Computed values

crystal; space group; case; theory; remark; energy of substitution [eV]
zinc gallium selenide; I-4; Al_Zn defect, +3% (001) epitaxial strain, dopant fraction 1/5; MACE-MPA-0 (machine-learned potential); -; -0.32
SnGe2Si2; Cm; P substituting for Si (site 3 of 4), 1 in 12; r2SCAN meta-GGA; doubtful; 0.36
rocksalt hafnium carbide; -; Zr_Hf defect, 1 of 16 replaced; DFT (PBEsol); doubtful: it includes the strain energy of another functional's geometry; 0.18
Co2ZrSi2; I4/mmm; Ru_Co defect, 1 of 10 replaced; DFT (PBEsol); -; 0.34
NiZnSb; F-43m; Fe_Ni defect, 1 of 8 replaced; DFT (PBEsol); -; 1.03
ordered Hf0.25Zr0.75O2; I-42m; F_O defect (next to 1 Hf and 1 Zr), 1 of 16 replaced; revPBE; doubtful: it includes the strain energy of another functional's geometry; 0.75
SnPtS2Se2; P3m1; Al_Sn defect, 1 of 4 replaced; r2SCAN+D3(BJ); -; -0.91
Sn2PtS2Se4; Cm; Br_S defect (next to 2 Pt and 1 Sn), 1 of 6 replaced; PET-MAD-S 1.6 (machine-learned potential); doubtful: it includes the strain energy of another functional's geometry; 0.08
Mg5Pb; P-62m; In_Mg defect (next to 10 Mg and 2 Pb), 1 of 30 replaced; DFT (PBEsol); doubtful; -0.19
In2PN; P3m1; Zn_In defect (next to 3 N and 1 P), 1 of 18 replaced; PET-MAD-S 1.6 (machine-learned potential); -; 0.88
In3Ga2P4As; Cm; Te_P defect (site 2 of 4), 1 of 12 replaced; RPBE; doubtful: it includes the strain energy of another functional's geometry; 0.28
cubic palladium diselenide; -; I_Se defect, 1 of 16 replaced; r2SCAN meta-GGA; -; 0.83